{"formula": "barium strontium zirconium oxide BaSrZrO4", "sg": "I4mm", "xc": "DFT-r2SCAN", "zz component of the Ba electric-field-gradient tensor in its principal axis system [×10²¹ V/m²]": -9.89, "quadrupole asymmetry parameter for barium": 0.00, "magnitude of e²qQ/h at the Ba site [MHz]": 56.5, "highest-frequency Ba NQR line [MHz]": 28.2, "zz component of the Sr electric-field-gradient tensor in its principal axis system [×10²¹ V/m²]": -5.40, "quadrupole asymmetry parameter for strontium": 0.00}
{"formula": "potassium silver fluoride K2AgF3", "sg": "Immm", "xc": "DFT-HSE06", "theoretical band-gap energy [eV]": 4.1}
{"formula": "silver nickel fluoride AgNi2F6", "sg": "P42/mnm", "xc": "r²SCAN+U", "antiferromagnetic ordering temperature [K]": 66, "T_ord (mean field) [K]": 112, "Curie–Weiss θ [K]": -152, "magnon band width [meV]": 66, "speed of the fastest magnons [km/s]": 10, "min. magnon speed [km/s]": 3.8}
{"formula": "hcp La", "sg": "P63/mmc", "xc": "DFT-r2SCAN", "elastic stiffness constant C11 [GPa]": 43.9, "elastic stiffness constant C12 [GPa]": 13.3, "elastic stiffness constant C13 [GPa]": 8.0, "elastic stiffness constant C33 [GPa]": 48.9, "elastic stiffness constant C44 [GPa]": 9.1}
{"formula": "RbTmTe4", "sg": "P4/nbm", "xc": "r²SCAN+rVV10", "density-of-states mass of conduction electrons [m0]": 2.8, "Nc at 300 K [cm^-3]": 1.2e+20, "energy of the next conduction band above the lowest one [eV]": 0.00, "mh* [m0]": 0.38, "density of states effective mass of holes [m0]": 0.88, "VB effective density of states at 300 K [cm^-3]": 2.1e+19}
{"formula": "strontium calcium germanide Sr2Ca3Ge4", "sg": "P21/c", "xc": "DFT-r2SCAN", "Ge–Ge nearest-neighbor distance [Å]": 2.52, "closest Ca–Ge contact distance [Å]": 3.06, "closest Sr–Ge contact distance [Å]": 3.23}
{"formula": "intermetallic Y5ScIn3", "sg": "P-62m", "xc": "DFT-r2SCAN", "magnetic polarization J [T]": 0.13, "P(EF) [%]": 63}
{"formula": "francium lithium indium arsenide Fr2LiInAs2", "sg": "Ibam", "xc": "r²SCAN+rVV10", "zz component of the Fr electric-field-gradient tensor in its principal axis system [×10²¹ V/m²]": -4.65, "quadrupole asymmetry parameter for francium": 0.31, "zz component of the Li electric-field-gradient tensor in its principal axis system [×10²¹ V/m²]": 0.094, "quadrupole asymmetry parameter for lithium": 0.64, "magnitude of e²qQ/h at the Li site [MHz]": 0.091, "highest-frequency Li NQR line [MHz]": 0.049}
{"formula": "intermetallic ScCo6Ga5", "sg": "Cmmm", "xc": "DFT-r2SCAN", "zz component of the Sc electric-field-gradient tensor in its principal axis system [×10²¹ V/m²]": -0.06, "quadrupole asymmetry parameter for scandium": 0.70, "magnitude of e²qQ/h at the Sc site [MHz]": 0.333, "highest-frequency Sc NQR line [MHz]": 0.068}
{"formula": "BiBO3", "sg": "R3m", "xc": "DFT-r2SCAN", "conduction-band effective mass parallel to the ab plane [m0]": 0.48, "me* along c [m0]": 0.68}
{"formula": "intermetallic V2Fe3Co4", "sg": "C2/m", "xc": "DFT-r2SCAN", "average partial charge on vanadium by Bader partitioning [e]": 0.89, "average partial charge on iron by Bader partitioning [e]": -0.12, "average partial charge on cobalt by Bader partitioning [e]": -0.36}
{"formula": "lanthanum zirconium selenide LaZrSe3", "sg": "Cmcm", "xc": "r²SCAN+rVV10", "closest Zr–Se contact distance [Å]": 2.64, "closest La–Se contact distance [Å]": 3.03}
{"formula": "BaYCuTeS2", "sg": "Cmcm", "xc": "r²SCAN+rVV10", "zz component of the S electric-field-gradient tensor in its principal axis system [×10²¹ V/m²]": 4.16, "quadrupole asymmetry parameter for sulfur": 0.37, "magnitude of e²qQ/h at the S site [MHz]": 6.97, "highest-frequency S NQR line [MHz]": 3.57}
{"formula": "CdSeO3", "sg": "P21/c", "xc": "r²SCAN shifted to the HSE06 gap", "direct absorption edge (α = 1 μm⁻¹) [eV]": 5.23, "theoretical absorption onset relative to the band gap [eV]": 0.10, "direct absorption edge (α = 10 μm⁻¹) [eV]": 5.63, "absorption coefficient at 589 nm from direct transitions [per μm]": 0.00, "ideal solar cell efficiency for a 0.5 μm thick absorber with direct absorption only [%]": 0.0}
{"formula": "hafnium ruthenium antimonide Hf2Ru3Sb2", "sg": "R3m", "xc": "DFT-r2SCAN", "hafnium 5d occupation number per atom": 3.0, "mean energy of the filled hafnium 5d states measured from the valence band edge [eV]": -2.97, "ruthenium 4d occupation number per atom": 7.6, "mean energy of the filled ruthenium 4d states measured from the valence band edge [eV]": -2.71, "antimony 5s occupation number per atom": 1.4, "mean energy of the filled antimony 5s states measured from the valence band edge [eV]": -10.90}
{"formula": "NaYGe2O6", "sg": "C2/c", "xc": "DFT-r2SCAN", "me* [m0]": 0.45}